DFT results

Zr_Ni at the NiSi(010)/Si(001) interface, 2D concentration of 0.84×10¹⁴ atoms per cm²; DFT (r2SCAN) (remark: another sort of site lies lower; a nearly equal site gives another shift; an idealized interface; this method failed its lab check); bulk-to-interface segregation energy ΔE_seg (NiSi bulk reference): -1.46 eV; ΔSBH for electrons (doped − undoped): -0.03 eV
Te in place of Si at the interface of SiO2 on Si(110), graded model, 0.8×10¹⁴ per cm²; DFT (r2SCAN) (remark: another sort of site lies lower; a nearly equal site gives another shift; an idealized interface; this method failed its lab check); ΔE_seg (bulk Si → interface): -0.71 eV; dopant-induced potential step at the SiO2/Si interface (positive when SiO2 bands rise relative to Si): -0.01 eV
chlorine interstitial at the interface between type-A NiSi2(111) and Si(111), 2D concentration of 0.49×10¹⁴ atoms per cm²; DFT (r2SCAN) (remark: another sort of site lies lower; an idealized interface; this method failed its lab check); ΔE_seg (bulk Si → interface): -0.43 eV; bulk-to-interface segregation energy ΔE_seg (NiSi2 bulk reference): -3.17 eV
Sc in place of Ni at the interface of NiGe(101) on Ge(111), 0.9×10¹⁴ per cm²; DFT (r2SCAN) (remark: another sort of site lies lower; a nearly equal site gives another shift; an idealized interface; this method failed its lab check); bulk-to-interface segregation energy ΔE_seg (NiGe bulk reference): -1.38 eV